Simulation summary

CoIn<sub>3</sub> (P4<sub>2</sub>/mnm)
functional: r2SCAN
ΔH<sub>f</sub>: -0.01 eV per atom

Y<sub>8</sub>PtIn<sub>3</sub> (P6<sub>3</sub>mc)
functional: r2SCAN
ΔH<sub>f</sub>: -0.64 eV per atom

C11H8AgN3O3S (P-1)
functional: r2SCAN+rVV10
ΔH<sub>f</sub>: -0.11 eV per atom

Ba<sub>3</sub>Au<sub>9</sub>Sn<sub>2</sub> (Immm)
functional: r2SCAN
ΔH<sub>f</sub>: -0.56 eV per atom